Computed values

| Crystal | Case | Theory | Remark | Result |
|---|---|---|---|---|
| the reaction SiCl2OCH3* → CH3O* + SiCl2* on Si-terminated NbSi2(10-12) | - | harmonic transition-state theory on rev-vdW-DF2 | this method missed its lab check on barriers | log10 of the rate constant of the forward reaction in s⁻¹ at 200 °C 7.9; log10 of the rate constant of the forward reaction in s⁻¹ at 300 °C 8.8; log10 of the rate constant of the forward reaction in s⁻¹ at 400 °C 9.5; log10(k_rev/s⁻¹) at 300 °C, per site at unit coverages 9.6 |
| dissociation of adsorbed CH3N(C)CH3 into adsorbed CH3N(C)CH2 and H on Cu(111) | - | harmonic transition-state theory on rev-vdW-DF2 | this method missed its lab check on barriers | log10 of the rate constant of the forward reaction in s⁻¹ at 200 °C -3.7; log10 of the rate constant of the forward reaction in s⁻¹ at 300 °C -1.0; log10 of the rate constant of the forward reaction in s⁻¹ at 400 °C 0.9; log10(k_rev/s⁻¹) at 300 °C, per site at unit coverages 8.4 |
| the reaction MoF5* → MoF4* + F* on Si-terminated tetragonal MoSi2(112) precovered with 7.3 H per nm² | 1.24 nm² cell | harmonic transition-state theory on optB88-vdW//rev-vdW-DF2 | the same calculation in rev-vdW-DF2 missed its lab check on clean surfaces' barriers; the surface itself rearranges; the layer rearranges into a higher form than its reference, and a lower one may exist; no saddle, as the path falls straight to the products; may be too fast, as any rise to the separated fragments isn't counted; further bonds break past the saddle | log10 of the rate constant of the forward reaction in s⁻¹ at 200 °C 11.0; log10 of the rate constant of the forward reaction in s⁻¹ at 300 °C 11.2; log10 of the rate constant of the forward reaction in s⁻¹ at 400 °C 11.4 |
| Ir(CH2CHCH2)(ads) → Ir(ads) + CH2CHCH2(ads) on Ir(111) | - | harmonic transition-state theory on RPBE//rev-vdW-DF2 | - | log10 of the rate constant of the forward reaction in s⁻¹ at 200 °C -4.6; log10 of the rate constant of the forward reaction in s⁻¹ at 300 °C -1.7; log10 of the rate constant of the forward reaction in s⁻¹ at 400 °C 0.3; log10(k_rev/s⁻¹) at 300 °C, per site at unit coverages 8.0 |